Crystal & Symmetry & System & Method & C_Q(⁶⁷Zn) [MHz] & net unpaired spin inside the atomic Voronoi polyhedron [electrons] \\
\hline
wurtzite ZnO & P6_3mc, hexagonal & Te incorporated on the O sublattice, charge +1, spin 1/2, about C1 symmetry, nucleus: Zn with 3 O at 1.93 to 1.94 Å and 1 Te at 2.53 Å, 2.53 Å from the atom with the most spin & r²SCAN on HSE06 geometries & 33.1 & 0.036 \\